Simulation summary

Q: What does r2SCAN+rVV10 give for GaI (I4/mmm)?
A: The distance between the nearest gallium and iodine atoms is 3.00 Å.